Simulation summary

Zn₂Pt₂IrNiTa₂ (C222), (001) plane strained biaxially by +1.6% | HSE | DOS within ~0.2 eV of E_F: 0.422 states/eV per atom | strain energy E_s: 8.515 meV atom⁻¹ | mean biaxial stress (tension positive): 6.206 GPa
LuCoIrGe₂ (lutetium cobalt iridium germanide) (I4̄m2) | DFT-LDA | DOS within ~0.2 eV of E_F: 0.451 states/eV per atom
Zr-Ir-Ga compound ZrIr₂Ga (I4/mmm), cell parameters taken from TiIr₂Ga | vdW-DF | DOS within ~0.2 eV of E_F: 0.222 states/eV per atom | mean Fermi speed: 8.653 10⁵ m/s
SnCuAsSe (R3m) | r²SCAN | DOS within ~0.2 eV of E_F: 0.074 states/eV per atom